GGA-PBEsol run on Td-tantalum iridium telluride, structure optimized with r2SCAN, axes chosen so that c > b > a (remark: without dispersion, so weakly bound layers or chains may lie too far apart; its Fermi surface is small, so slight doping could change this greatly) finished: (ρ₀λ)_a, constant mean free path = 71.1 ×10⁻¹⁶ Ω m², (ρ₀λ)_b, constant mean free path = 549 ×10⁻¹⁶ Ω m², ρ₀λ product along c (constant mean free path approximation) = 290 ×10⁻¹⁶ Ω m², ρ×λ figure of merit (constant mean free path, from the isotropic average of the conductivity tensor) = 155 ×10⁻¹⁶ Ω m²
r²SCAN run on LaRh2Ge2 (space group I4/mmm), relaxed using the r2SCAN functional finished: (ρ₀λ)_a, constant mean free path = 22.7 ×10⁻¹⁶ Ω m², ρ₀λ product along c (constant mean free path approximation) = 10.8 ×10⁻¹⁶ Ω m², ρ×λ figure of merit (constant mean free path, from the isotropic average of the conductivity tensor) = 16.6 ×10⁻¹⁶ Ω m²